Simulation summary

* Fe$_{28}$Ga$_{5}$Te$_{8}$ (P4/m): r2SCAN meta-GGA magnetization M 1.9 μB/atom
* Ag (R-3m): r2SCAN+rVV10 magnetization M 0.0 μB/atom
* V2W2MoO14 (Pmmn): r2SCAN+rVV10 magnetization M 0.0 μB/atom
* MgNi$_{2}$Si$_{2}$ (I4/mmm): r2SCAN meta-GGA magnetization M 0.0 μB/atom
* KSc2Ta7C9 (P4/mmm): r2SCAN meta-GGA (remark: the magnetic order is undecided) magnetization M 0.0 μB/atom
* ordered Ta$_{0.5}$Nb$_{0.5}$C (Fd-3m): r2SCAN meta-GGA magnetization M 0.0 μB/atom
* La5RhTe4 (P4/nmm): r2SCAN+rVV10 magnetization M 0.0 μB/atom
* ordered Mg$_{0.5}$Zn$_{0.5}$S (Pna2$_{1}$): HSE06 hybrid DFT magnetization M 0.0 μB/atom
* Tm3Rh2Ge2 (Pbcm): r2SCAN meta-GGA (remark: 4f moments left out) magnetization M 0.0 μB/atom
* Zr$_{3}$AuGa (Pmn2$_{1}$): r2SCAN meta-GGA (remark: the magnetic order is undecided) magnetization M 0.0 μB/atom
* SrAl$_{2}$ThO$_{6}$ (Cmcm): r2SCAN meta-GGA magnetization M 0.0 μB/atom
* HfVS$_{4}$ (P2/m): r2SCAN+rVV10 magnetization M 0.2 μB/atom
* ScSeS (C2/m): r2SCAN meta-GGA magnetization M 0.0 μB/atom
* HfS (Fm-3m): r2SCAN meta-GGA magnetization M 0.0 μB/atom
* NaSrCdInS$_{4}$ (P2/m): r2SCAN+rVV10 magnetization M 0.0 μB/atom
* SiAs$_{2}$ (Pnma): r2SCAN meta-GGA magnetization M 0.0 μB/atom
* Sr$_{5}$Cu$_{12}$GeSi$_{6}$Se$_{24}$ (C2): r2SCANh magnetization M 0.0 μB/atom
* Ca$_{2}$PdC$_{6}$ (R-3m): r2SCAN meta-GGA magnetization M 0.0 μB/atom
* HfGeSe (P4/nmm): r2SCAN+rVV10 magnetization M 0.0 μB/atom
* Cs3MgI5 (I4/mcm): r2SCAN+rVV10 magnetization M 0.0 μB/atom
* CoSbAs (P2$_{1}$/c): r2SCAN+rVV10 magnetization M 0.0 μB/atom
* PbNb$_{2}$Mo$_{4}$S$_{12}$ (Pnnm): r2SCAN+rVV10 magnetization M 0.0 μB/atom
* Hf$_{3}$GaGe$_{3}$SiTe (I-4m2): r2SCAN+rVV10 magnetization M 0.0 μB/atom
* KBa$_{7}$Bi$_{3}$Se$_{3}$ (R3): r2SCANh magnetization M 0.0 μB/atom